Within DFT (r2SCAN), an O atom (bonded to 2 Ga and 1 Zn; 3.95 Å from the defect) at interstitial H (charge +1; as a hydroxyl; nearest metals Zn at 2.4 Å, Zn at 2.6 Å, In at 2.7 Å, In at 2.7 Å and In at 2.8 Å) in amorphous phase of In-Ga-Zn-O with 2:2:1 cation stoichiometry (remark: such values missed their lab check; a learned potential made the glass) is found to have a NQCC C_Q for ¹⁷O of 6.39 MHz and an electric-field-gradient (EFG) asymmetry η of 0.44.
An O atom (bonded to 3 In; 2.97 Å from the defect) at an O vacancy (charge +2; the missing O was bonded to 2 In, 1 Ga and 1 Zn; nearest metals Zn at 2.1 Å, In at 2.5 Å, In at 2.5 Å, Ga at 2.7 Å and In at 3.5 Å) in amorphous In-Ga-Zn oxide (In:Ga:Zn = 3:1:1) was studied in HSE06 on r²SCAN geometries (remark: such values missed their lab check; a learned potential made the glass; includes a lasting rearrangement of the glass), where its NQCC C_Q for ¹⁷O equals 5.23 MHz.